First-principles data

- quartz (O2Si) (space group No. 154), complex formed by the oxygen vacancy and the silicon vacancy (V_O–V_Si), charge -1, spin 1/2, about C1 symmetry, nucleus: O with 2 Si at 1.67 Å, part of the defect, 2.77 Å from the atom with the most spin: DD-PBE0 on HSE06 geometries isotropic ¹⁷O hyperfine coupling a 1.23 MHz, axial ¹⁷O hyperfine coupling b (A∥ = a + 2b) -0.23 MHz, quadrupole coupling eQVzz/h of ¹⁷O -8.22 MHz, net spin on the atom (in its Voronoi cell) -0.002 electrons
- monoclinic HfO2, carbon at an interstitial site (C_i), charge +3, spin 1/2, about C1 symmetry, nucleus: O with 1 C at 1.39 Å and 3 Hf at 2.24 to 2.30 Å, 1.39 Å from the atom with the most spin: DD-PBE0 on HSE06 geometries (remark: this charge is never the stable one) isotropic ¹⁷O hyperfine coupling a -22.8 MHz, axial ¹⁷O hyperfine coupling b (A∥ = a + 2b) -13.4 MHz, quadrupole coupling eQVzz/h of ¹⁷O -7.52 MHz, net spin on the atom (in its Voronoi cell) 0.072 electrons